First-principles data

single Mg atom on suspended single-layer 1T-SnS2 with one V_S in the top face was studied in r2SCAN+rVV10 (remark: not checked against measurements; a lower state that displaces an atom of the sheet isn't counted), where its permeation barrier across the sheet, referenced to the lowest-energy site equals 2.24 eV.

Within RPBE on r2SCAN+rVV10 geometries, one Ir atom on a free-standing GaS monolayer missing one S atom from its upper face (remark: not checked against measurements; the highest hop lies on one face, not in the crossing) is found to have a permeation barrier across the sheet, referenced to the lowest-energy site of 5.50 eV.

isolated Mo atom on a suspended pristine 1H-MoSe2 monolayer was studied in r2SCAN+rVV10 (remark: not checked against measurements; assumes that the spin changes freely; a lower state that displaces an atom of the sheet isn't counted), where its permeation barrier across the sheet, referenced to the lowest-energy site equals 1.29 eV.

Within RPBE on r2SCAN+rVV10 geometries, single Zr atom on suspended single-layer 1T-SnS2 with one V_S in the top face (remark: not checked against measurements; may not be converged; the highest hop lies on one face, not in the crossing; a lower state that displaces an atom of the sheet isn't counted) is found to have a permeation barrier across the sheet, referenced to the lowest-energy site of 3.04 eV.

one Ta atom on free-standing monolayer 1H-MoS2 with O in place of both S atoms of one column was studied in RPBE on r2SCAN+rVV10 geometries (remark: not checked against measurements; a lower state that displaces an atom of the sheet isn't counted), where its permeation barrier across the sheet, referenced to the lowest-energy site equals 2.93 eV.

Within HSE06+rVV10 on r2SCAN+rVV10 geometries, single hafnium atom on free-standing graphene with a divacancy whose 4 rim atoms alternate N, O, N, ... (remark: not checked against measurements; leaving the opening costs more) is found to have a permeation barrier across the sheet, referenced to the lowest-energy site of 2.93 eV.

one Si atom on free-standing graphene with a divacancy was studied in RPBE-D3(0) on r2SCAN+rVV10 geometries (remark: r2SCAN+rVV10 missed the one such barrier measured; only between two bound sites, not for getting free; partly strain, at r2SCAN+rVV10's lattice constant), where its barrier to pass through the sheet from its deepest site equals 4.75 eV.

Within r2SCAN+rVV10 on rev-vdW-DF2 geometries, Cu single atom on defective free-standing 1H-TaS2 monolayer with one missing Ta atom (remark: not checked against measurements; leaving the opening costs more; noisy, as this method makes the sheet falsely magnetic) is found to have a permeation barrier across the sheet, referenced to the lowest-energy site of 0.75 eV.